Computed values

Compound; Symmetry; System; Functional; Remark; Net spin moment of the cell [μB]; Largest spin moment on one atom [μB]
ordered Ge₀.₇₅Si₀.₂₅; P6₃mc; aluminum substitutional on germanium (next to 1 Ge and 3 Si), -1.6% equibiaxial strain parallel to (0001), Al doping level 16.7%; PBEsol; doubtful; 0.241; 0.045
MoSSe; P-6m2; neutral S-on-Mo antisite (next to 6 Se), 24-atom cell; PBE0; doubtful; 0.500; 0.468
YSc₄N₅; R3̄m; carbon substitutional on nitrogen (site 2 of 3), substitution level 1/15; HSE06; doubtful; 0.002; 0.000
InGa₂P₂As; Cm; neutral missing arsenic atom, supercell of 36 atoms; PBEsol; doubtful; 0.438; 0.044
GaS (gallium monosulfide); -; neutral antisite gallium on the sulfur sublattice in a sheet, supercell of 36 atoms; PBEsol; -; 1; 0.104
TiAl3O6; R3; neutral Al vacancy (site 1 of 3), 40-atom cell; r2SCAN+D3(BJ); -; 1; 0.219
SnGeSi₂O₈; C2; iron substitutional on germanium, substitution level 1/4; optB88-vdW; -; 4; 3.046
YScIn₂Al₂N₆; P3m1; neutral missing aluminum atom (site 2 of 2), supercell of 36 atoms; PBE; doubtful: the moment doesn't fit the electron count, so bands are partly filled on this k-mesh; 2.355; 0.295
ordered Ge₁.₅Si₁.₅N₄; C2; bismuth substitutional on silicon (site 1 of 2), substitution level 1/6; r2SCAN; -; 1; 0.163
SrCu₂O₂; I4₁/amd; nitrogen substitutional on oxygen, 12.5% N doping; PBEsol+D3(BJ); -; 0.990; 0.163
MgZnGe₂O₆; R3; lithium substitutional on magnesium, substitution level 1/4; PBE; -; 0.980; 0.050
Ba₃Ti₂O₇; Fmm2; hydrogen substitutional on oxygen (site 3 of 3), substitution level 1/14; r2SCAN; doubtful: the moment doesn't fit the electron count, so bands are partly filled on this k-mesh; 0.749; 0.206